crystal & case & theory & remark & energy relative to 0.25 perovskite BaTiO3 + 0.75 perovskite BaSnO3 [meV per formula unit] \\
\hline
Sn-doped BaTiO3 perovskite (6 Sn replacing Ti per 8 f.u.) & one quasi-random cell, stress-free & DFT-LDA & not checked against measurements & -1.8 \\